1. ScTiIr5P2 (P4/mmm): DFT-PBEsol theoretical density 14.26 g/cm^3, N(E_F) 0.28 per eV per atom
2. ScMgCuP2 (P3m1): DFT-r2SCAN theoretical density 3.68 g/cm^3, decomposition energy (negative if stable) 25 meV/atom, cohesive energy E_c 4.24 eV atom⁻¹
3. ZrTi2O6 (Imma): DFT-r2SCAN theoretical density 4.65 g/cm^3, decomposition energy (negative if stable) 50 meV/atom, cohesive energy E_c 6.98 eV atom⁻¹; vs measured: ZrTi2O6 (srilankite, Pbcn): density = 4.77 g/cm³
4. trigonal B1 Se2 Ta2 (P3̄m1, #164): r²SCAN+rVV10 theoretical density 9.81 g/cm^3, decomposition energy (negative if stable) 12 meV/atom, cohesive energy E_c 6.54 eV atom⁻¹, N(E_F) 0.31 per eV per atom
5. orthorhombic Cu2 Ge1 Rb2 S4 (C222, #21): rev-vdW-DF2 theoretical density 4.14 g/cm^3, decomposition energy (negative if stable) 44 meV/atom
6. monoclinic Cd1 F4 Li2 (C2/m, #12): rev-vdW-DF2 theoretical density 3.58 g/cm^3, decomposition energy (negative if stable) 44 meV/atom
7. monoclinic O1 S1 Sb2 Se1 (C2/m, #12): r²SCAN+D4 theoretical density 5.34 g/cm^3, decomposition energy (negative if stable) 3 meV/atom
8. tetragonal Bi2 Co1 Hf2 Ir1 (I4̄2d, #122): r²SCAN+rVV10 theoretical density 13.81 g/cm^3, decomposition energy (negative if stable) 13 meV/atom, cohesive energy E_c 5.68 eV atom⁻¹
9. cubic Ge5 Pt4 Zn3 (P4̄3m, #215): DFT-r2SCAN theoretical density 10.52 g/cm^3, decomposition energy (negative if stable) 23 meV/atom, cohesive energy E_c 4.25 eV atom⁻¹, N(E_F) 0.38 per eV per atom
10. hexagonal S1 Sc1 (P6₃/mmc, #194): DFT-r2SCAN theoretical density 3.59 g/cm^3, decomposition energy (negative if stable) -52 meV/atom, N(E_F) 0.39 per eV per atom; vs measured: S1 Sc1 (Fm-3m): density = 3.59 g/cm³ (pycnometry)
11. hexagonal Bi1 Pd3 Tl2 (P6/mmm, #191): r²SCAN+rVV10 theoretical density 12.00 g/cm^3, decomposition energy (negative if stable) 83 meV/atom, cohesive energy E_c 3.61 eV atom⁻¹, N(E_F) 0.59 per eV per atom
12. Zr2WC2P (R3m): DFT-r2SCAN theoretical density 8.61 g/cm^3, decomposition energy (negative if stable) 100 meV/atom, cohesive energy E_c 7.14 eV atom⁻¹, N(E_F) 0.54 per eV per atom
13. tetragonal Li1 Nb1 Pd6 (P4/mmm, #123): DFT-r2SCAN theoretical density 10.30 g/cm^3, decomposition energy (negative if stable) -3 meV/atom, cohesive energy E_c 4.46 eV atom⁻¹, N(E_F) 0.71 per eV per atom
14. TiS2 (R-3m): r²SCAN+rVV10 theoretical density 2.93 g/cm^3, decomposition energy (negative if stable) 27 meV/atom, cohesive energy E_c 5.18 eV atom⁻¹; vs measured: TiS2 (CdI2 type, P-3m1): cohesive energy = 326.2 kcal/mol; TiS2 (P-3m1): density = 3.22 g/cm³ (approximate)
15. Mn8Al3B6 (Cmmm): DFT-r2SCAN theoretical density 5.66 g/cm^3, decomposition energy (negative if stable) 31 meV/atom, cohesive energy E_c 4.72 eV atom⁻¹, N(E_F) 0.39 per eV per atom
16. monoclinic Cl1 O4 Ta1 (C2, #5): r²SCAN+rVV10 theoretical density 5.28 g/cm^3, decomposition energy (negative if stable) 231 meV/atom, cohesive energy E_c 5.16 eV atom⁻¹
17. hexagonal Co1 Hf2 Te2 (P6₃/mmc, #194): r²SCAN+rVV10 theoretical density 9.16 g/cm^3, decomposition energy (negative if stable) 439 meV/atom, cohesive energy E_c 4.99 eV atom⁻¹, N(E_F) 0.59 per eV per atom
18. tetragonal Al4 Ca1 Li2 Sc3 (P4/mmm, #123): DFT-r2SCAN theoretical density 2.40 g/cm^3, cohesive energy E_c 3.42 eV atom⁻¹, N(E_F) 0.496 per eV per atom
19. triclinic K1 O6 Os2 (P1̄, #2): DFT-r2SCAN theoretical density 7.70 g/cm^3, decomposition energy (negative if stable) -22 meV/atom, cohesive energy E_c 5.13 eV atom⁻¹, N(E_F) 0.34 per eV per atom
20. orthorhombic Ga1 Ge1 Li1 Pd1 (Pbam, #55): DFT-r2SCAN theoretical density 6.71 g/cm^3, decomposition energy (negative if stable) 72 meV/atom, cohesive energy E_c 3.52 eV atom⁻¹, N(E_F) 0.28 per eV per atom
21. Pb4OSe3 (Pmmn): DFT-r2SCAN theoretical density 7.99 g/cm^3, decomposition energy (negative if stable) 50 meV/atom, cohesive energy E_c 3.48 eV atom⁻¹
22. orthorhombic C2 Si2 Y3 (Cmmm, #65): DFT-r2SCAN theoretical density 4.39 g/cm^3, decomposition energy (negative if stable) 75 meV/atom, cohesive energy E_c 5.89 eV atom⁻¹, N(E_F) 0.50 per eV per atom
23. orthorhombic Ba2 Ga1 La1 O5 (Pbcm, #57): DFT-r2SCAN theoretical density 6.39 g/cm^3, decomposition energy (negative if stable) -21 meV/atom, cohesive energy E_c 5.75 eV atom⁻¹
24. monoclinic Ac1 Ge1 Na1 S4 (P2₁, #4): DFT-r2SCAN theoretical density 3.81 g/cm^3, decomposition energy (negative if stable) 18 meV/atom, cohesive energy E_c 4.34 eV atom⁻¹